DFT results

Ni3Pt4CoFe (Cm, monoclinic) / DFT (PBEsol) / calculated band gap: 0.00 eV
BaCaPb2Sn4O12 (P4/mmm) / SevenNet-0 (machine-learned potential) / highest phonon frequency at q = 0 for the cell used in the calculation: 779.9 cm^-1
ordered ZrMoSi0.5Ge0.5 (P2_1/m, monoclinic) / HSE06 hybrid DFT (remark: doubtful: it includes the strain energy of another functional's geometry) / formation energy from the elements: -0.75 eV per atom
SnTaSSe3, 2D sheet / MS2 / electronic density of states near the Fermi level (within about 0.4 eV): 0.329 states/eV per atom
HfZrCoSi2 (I-4m2) / PET-OMat-S (machine-learned potential) / GH: 49.91 GPa / Young's modulus (Voigt–Reuss–Hill average): 134.5 GPa / C11: 195.7 GPa / C12: 130.1 GPa / C13: 102.6 GPa / C33: 261.9 GPa
Ga4ZnAu3Sr2 (P-4m2, tetragonal) / TM / electronic density of states near the Fermi level (within about 0.4 eV): 0.454 states/eV per atom
HfS2 (Fd-3m, cubic), (001) surface plane, 5.1-Å-thick slab / DFT (PBEsol) / calculated band gap: 1.40 eV; vs measured: bulk HfS2 (phase not stated): band gap 2.0 eV (bulk)
ZnPd5Nb (P4/mmm, tetragonal), substitutional aluminum impurity at the zinc site (Al_Zn), 1 out of 4 / r²SCAN+SOC / electronic density of states near the Fermi level (within about 0.4 eV): 0.201 states/eV per atom
Al2GaCuIr2Ti3 (Amm2, orthorhombic), (010) surface plane, 18.6-Å-thick slab / HSE12s (remark: doubtful: it includes the strain energy of another functional's geometry) / surface energy σ: 2.58 J m⁻²
Co (P6/mmm, hexagonal), (0001) surface plane, 10.4-Å-thick slab / WC (remark: doubtful: it includes the strain energy of another functional's geometry) / surface energy σ: 2.60 J m⁻²; vs measured: Co (Fm-3m): mean surface energy 2.282 J/m² (high temperature, near melting point)
BiCu2La3O8 (P4mm, tetragonal), substitutional lithium impurity at the copper site (Li_Cu) (site 1 of 2), 1 out of 4 / r2SCAN meta-GGA / total magnetic moment per cell: 0.000 μ_B / largest single-site spin moment (m_max): 0.000 μ_B / spin polarization near EF: -0.97 %
Al3AgNi (R3m, rhombohedral) / rev-vdW-DF2 / electronic density of states near the Fermi level (within about 0.2 eV): 0.456 states/eV per atom
SbTaO4 (Pnna, orthorhombic), substitutional tungsten impurity at the tantalum site (W_Ta), 1 out of 8 / HSE06 hybrid DFT (remark: doubtful: it includes the strain energy of another functional's geometry) / energy of substitution: 3.70 eV
Ga8Ni3Ca3 (P-1, triclinic), substitutional zinc impurity at the gallium site (Zn_Ga) (7-fold site), 1 out of 16 / r2SCAN meta-GGA / electronic density of states near the Fermi level (within about 0.4 eV): 0.335 states/eV per atom
IrScY (Pnma, orthorhombic) / vdW-DF3-opt2 (remark: doubtful: it includes the strain energy of another functional's geometry) / formation energy from the elements: -0.82 eV per atom
Nb4TaHfB8 (C2/m, monoclinic) / r2SCAN meta-GGA (remark: doubtful: two programs disagree under PBEsol) / imaginary part of the refractive index at 589 nm: 3.097